Simulation summary

Crystal & Space group & Functional & Bulk elastic modulus [GPa] \\
\hline
tetragonal ZnAl$_4$ & I4/m & DFT-r2SCAN & 90 \\